DFT results

C₁₀H₁₆Cu₃N₁₀Zn (space group P1̄)
functional: r²SCAN+rVV10
n(Cu 3d) per atom summed over filled states: 9.5
occupied Cu 3d band center relative to the valence band maximum: -2.16 eV
n(Zn 3d) per atom summed over filled states: 9.9
occupied Zn 3d band center relative to the valence band maximum: -6.34 eV
n(C 2p) per atom summed over filled states: 2.7
occupied C 2p band center relative to the valence band maximum: -5.09 eV

K₃Ce₂YO₆ (space group C2/m)
functional: r²SCAN+U
n(Y 4d) per atom summed over filled states: 1.2
occupied Y 4d band center relative to the valence band maximum: -4.37 eV
n(O 2p) per atom summed over filled states: 5.0
occupied O 2p band center relative to the valence band maximum: -3.94 eV

Ca2GeS4 (space group Pnma)
functional: r²SCAN+rVV10
n(Ge 4s) per atom summed over filled states: 1.2
occupied Ge 4s band center relative to the valence band maximum: -9.49 eV
n(Ge 4p) per atom summed over filled states: 2.2
n(S 3p) per atom summed over filled states: 5.0
occupied S 3p band center relative to the valence band maximum: -1.43 eV

Tl₂DyBiSe₄ (space group P2/m)
functional: r²SCAN+rVV10
n(Tl 6s) per atom summed over filled states: 1.9
occupied Tl 6s band center relative to the valence band maximum: -4.88 eV
n(Tl 6p) per atom summed over filled states: 1.0
n(Dy 5d) per atom summed over filled states: 1.8
n(Bi 6s) per atom summed over filled states: 2.0
occupied Bi 6s band center relative to the valence band maximum: -10.62 eV

FeAl₂(PO₄)₃ (space group P1)
functional: r²SCAN+U
n(Fe 3d) per atom summed over filled states: 5.7
occupied Fe 3d band center relative to the valence band maximum: -5.03 eV
n(Al 3p) per atom summed over filled states: 0.7
occupied Al 3p band center relative to the valence band maximum: -4.47 eV
n(P 3p) per atom summed over filled states: 1.0
occupied P 3p band center relative to the valence band maximum: -5.11 eV

C₈H₁₆O₅Sn (space group C2/c)
functional: r²SCAN+rVV10
n(Sn 5s) per atom summed over filled states: 1.0
occupied Sn 5s band center relative to the valence band maximum: -5.83 eV
n(Sn 5p) per atom summed over filled states: 1.3
occupied Sn 5p band center relative to the valence band maximum: -4.34 eV
n(H 1s) per atom summed over filled states: 0.7
occupied H 1s band center relative to the valence band maximum: -4.73 eV

K₂BaCdBi₂ (space group Pmc2₁)
functional: r²SCAN+rVV10
n(K 3p) per atom summed over filled states: 6.0
occupied K 3p band center relative to the valence band maximum: -15.10 eV
n(Ba 5p) per atom summed over filled states: 6.0
occupied Ba 5p band center relative to the valence band maximum: -13.57 eV
n(Cd 4d) per atom summed over filled states: 10
occupied Cd 4d band center relative to the valence band maximum: -8.69 eV

HoCr₂Si₂ (space group I4/mmm)
functional: DFT-r2SCAN
n(Ho 5d) per atom summed over filled states: 2.3
barycentre of the filled part of the Ho 5d band referenced to the Fermi energy: -2.51 eV
n(Cr 3d) per atom summed over filled states: 5.0
barycentre of the filled part of the Cr 3d band referenced to the Fermi energy: -2.00 eV
n(Si 3p) per atom summed over filled states: 3.1
barycentre of the filled part of the Si 3p band referenced to the Fermi energy: -3.09 eV

Y3ScC2Te2 (space group P3m1)
functional: DFT-r2SCAN
n(Y 4d) per atom summed over filled states: 1.9
n(Sc 3d) per atom summed over filled states: 1.6
n(C 2p) per atom summed over filled states: 3.5
barycentre of the filled part of the C 2p band referenced to the Fermi energy: -1.70 eV
n(Te 5s) per atom summed over filled states: 1.7
barycentre of the filled part of the Te 5s band referenced to the Fermi energy: -11.54 eV

LaCu (space group Cmcm)
functional: DFT-r2SCAN
n(La 5d) per atom summed over filled states: 2.4
barycentre of the filled part of the La 5d band referenced to the Fermi energy: -1.69 eV
n(La 4f) per atom summed over filled states: 0.1
barycentre of the filled part of the La 4f band referenced to the Fermi energy: -1.54 eV
n(Cu 3d) per atom summed over filled states: 9.7
barycentre of the filled part of the Cu 3d band referenced to the Fermi energy: -3.26 eV

MgRhAu2 (space group P4/mmm)
functional: DFT-r2SCAN
n(Rh 4d) per atom summed over filled states: 8.7
barycentre of the filled part of the Rh 4d band referenced to the Fermi energy: -1.57 eV
n(Au 5d) per atom summed over filled states: 9.7
barycentre of the filled part of the Au 5d band referenced to the Fermi energy: -4.58 eV

LuSc3(BO3)4 (space group P-1)
functional: DFT-r2SCAN
n(B 2p) per atom summed over filled states: 1.0
occupied B 2p band center relative to the valence band maximum: -4.42 eV
n(O 2p) per atom summed over filled states: 4.9
occupied O 2p band center relative to the valence band maximum: -2.67 eV

IrAgZn₂ (space group P4/mmm)
functional: DFT-r2SCAN
n(Ir 5d) per atom summed over filled states: 8.5
barycentre of the filled part of the Ir 5d band referenced to the Fermi energy: -2.48 eV
n(Ag 4d) per atom summed over filled states: 9.9
barycentre of the filled part of the Ag 4d band referenced to the Fermi energy: -5.36 eV
n(Zn 3d) per atom summed over filled states: 10
barycentre of the filled part of the Zn 3d band referenced to the Fermi energy: -7.40 eV

Ni6GeSe2 (space group I4mm)
functional: DFT-r2SCAN
n(Se 4p) per atom summed over filled states: 4.5
barycentre of the filled part of the Se 4p band referenced to the Fermi energy: -5.22 eV

Rb₂YbBr₄ (space group I4/mmm)
functional: r²SCAN+rVV10
n(Rb 4p) per atom summed over filled states: 6.0
occupied Rb 4p band center relative to the valence band maximum: -13.45 eV
n(Yb 5d) per atom summed over filled states: 1.3
n(Yb 4f) per atom summed over filled states: 13.9
occupied Yb 4f band center relative to the valence band maximum: -0.08 eV
n(Br 4p) per atom summed over filled states: 5.5

La₂Zn₄Al₃Si (space group P4̄m2)
functional: DFT-r2SCAN
n(Al 3p) per atom summed over filled states: 2.7
barycentre of the filled part of the Al 3p band referenced to the Fermi energy: -2.72 eV
n(Si 3p) per atom summed over filled states: 3.2
barycentre of the filled part of the Si 3p band referenced to the Fermi energy: -3.42 eV

LiFe3Cl8 (space group C2/m)
functional: r²SCAN+U+rVV10
n(Fe 3d) per atom summed over filled states: 6.1
occupied Fe 3d band center relative to the valence band maximum: -4.45 eV
n(Cl 3p) per atom summed over filled states: 5.6
occupied Cl 3p band center relative to the valence band maximum: -2.72 eV

NaUTiO₅ (space group C2/c)
functional: r²SCAN+U
n(U 6d) per atom summed over filled states: 1.6
occupied U 6d band center relative to the valence band maximum: -3.98 eV
n(U 5f) per atom summed over filled states: 2.5
occupied U 5f band center relative to the valence band maximum: -1.63 eV
n(Ti 3d) per atom summed over filled states: 2.0
occupied Ti 3d band center relative to the valence band maximum: -3.54 eV

Hg₂Sb₃Cl (space group C2/c)
functional: r²SCAN+rVV10
n(Hg 5d) per atom summed over filled states: 9.9
occupied Hg 5d band center relative to the valence band maximum: -6.71 eV
n(Sb 5s) per atom summed over filled states: 1.8
occupied Sb 5s band center relative to the valence band maximum: -8.93 eV
n(Sb 5p) per atom summed over filled states: 3.4
occupied Sb 5p band center relative to the valence band maximum: -2.55 eV

NH₄In(HPO₃)₂ (space group P6₃mc)
functional: r²SCAN+rVV10
n(In 5p) per atom summed over filled states: 0.8
occupied In 5p band center relative to the valence band maximum: -4.75 eV
n(P 3p) per atom summed over filled states: 1.5
occupied P 3p band center relative to the valence band maximum: -5.20 eV
n(O 2p) per atom summed over filled states: 5.0
occupied O 2p band center relative to the valence band maximum: -2.60 eV

PdCu₆Ag (space group P4/mmm)
functional: DFT-r2SCAN
n(Pd 4d) per atom summed over filled states: 9.5
barycentre of the filled part of the Pd 4d band referenced to the Fermi energy: -3.10 eV
n(Cu 3d) per atom summed over filled states: 9.8
barycentre of the filled part of the Cu 3d band referenced to the Fermi energy: -2.60 eV
n(Ag 4d) per atom summed over filled states: 9.8
barycentre of the filled part of the Ag 4d band referenced to the Fermi energy: -5.41 eV

LiZn₅F₁₂ (space group Cmmm)
functional: DFT-r2SCAN
n(Zn 3d) per atom summed over filled states: 9.9
barycentre of the filled part of the Zn 3d band referenced to the Fermi energy: -3.38 eV
n(F 2p) per atom summed over filled states: 5.7
barycentre of the filled part of the F 2p band referenced to the Fermi energy: -2.61 eV

AuGeS (space group Amm2)
functional: DFT-r2SCAN
n(Au 5d) per atom summed over filled states: 9.6
barycentre of the filled part of the Au 5d band referenced to the Fermi energy: -4.73 eV
n(Ge 4s) per atom summed over filled states: 1.6
barycentre of the filled part of the Ge 4s band referenced to the Fermi energy: -8.80 eV
n(Ge 4p) per atom summed over filled states: 2.4
n(S 3p) per atom summed over filled states: 4.5

alpha-sodium hydroxide (space group Cmcm)
functional: r²SCAN+rVV10
n(O 2p) per atom summed over filled states: 5.2
occupied O 2p band center relative to the valence band maximum: -1.66 eV
n(H 1s) per atom summed over filled states: 0.3
occupied H 1s band center relative to the valence band maximum: -4.71 eV

Y2Ni12P7 (space group P-3)
functional: DFT-r2SCAN
n(Y 4d) per atom summed over filled states: 2.5
barycentre of the filled part of the Y 4d band referenced to the Fermi energy: -3.60 eV
n(Ni 3d) per atom summed over filled states: 8.8
barycentre of the filled part of the Ni 3d band referenced to the Fermi energy: -2.46 eV
n(P 3p) per atom summed over filled states: 3.8
barycentre of the filled part of the P 3p band referenced to the Fermi energy: -5.35 eV

nickel monophosphide (space group Pbca)
functional: DFT-r2SCAN
n(Ni 3d) per atom summed over filled states: 8.8
barycentre of the filled part of the Ni 3d band referenced to the Fermi energy: -2.72 eV
n(P 3p) per atom summed over filled states: 3.6
barycentre of the filled part of the P 3p band referenced to the Fermi energy: -4.81 eV

V₄AlSiC₂ (space group P6̄m2)
functional: DFT-r2SCAN
n(C 2p) per atom summed over filled states: 3.3
barycentre of the filled part of the C 2p band referenced to the Fermi energy: -4.66 eV

Mn₂Pd₅Au₅ (space group C2/m)
functional: DFT-r2SCAN
n(Mn 3d) per atom summed over filled states: 5.4
barycentre of the filled part of the Mn 3d band referenced to the Fermi energy: -3.29 eV
n(Pd 4d) per atom summed over filled states: 9.4
barycentre of the filled part of the Pd 4d band referenced to the Fermi energy: -2.43 eV
n(Au 5d) per atom summed over filled states: 9.7
barycentre of the filled part of the Au 5d band referenced to the Fermi energy: -4.52 eV

YNiCuSn (space group F4̄3m)
functional: DFT-r2SCAN
n(Y 4d) per atom summed over filled states: 2.5
barycentre of the filled part of the Y 4d band referenced to the Fermi energy: -2.61 eV
n(Ni 3d) per atom summed over filled states: 9.0
barycentre of the filled part of the Ni 3d band referenced to the Fermi energy: -1.46 eV
n(Cu 3d) per atom summed over filled states: 9.7
barycentre of the filled part of the Cu 3d band referenced to the Fermi energy: -3.30 eV

KNbOI₄ (space group C2)
functional: r²SCAN+rVV10
n(K 3p) per atom summed over filled states: 6.0
occupied K 3p band center relative to the valence band maximum: -13.13 eV
n(Nb 4d) per atom summed over filled states: 3.3
occupied Nb 4d band center relative to the valence band maximum: -3.54 eV
n(O 2p) per atom summed over filled states: 4.6
occupied O 2p band center relative to the valence band maximum: -4.26 eV

GdCuGe (space group P6₃/mmc)
functional: DFT-r2SCAN
n(Gd 5d) per atom summed over filled states: 2.1
barycentre of the filled part of the Gd 5d band referenced to the Fermi energy: -2.77 eV
n(Gd 4f) per atom summed over filled states: 7.1
barycentre of the filled part of the Gd 4f band referenced to the Fermi energy: -5.50 eV
n(Cu 3d) per atom summed over filled states: 9.7
barycentre of the filled part of the Cu 3d band referenced to the Fermi energy: -3.45 eV

Mo₂Ir₂PtB₅ (space group Imm2)
functional: DFT-r2SCAN
n(Mo 4d) per atom summed over filled states: 5.1
barycentre of the filled part of the Mo 4d band referenced to the Fermi energy: -3.70 eV
n(Ir 5d) per atom summed over filled states: 7.8
barycentre of the filled part of the Ir 5d band referenced to the Fermi energy: -4.04 eV
n(Pt 5d) per atom summed over filled states: 8.8
barycentre of the filled part of the Pt 5d band referenced to the Fermi energy: -4.44 eV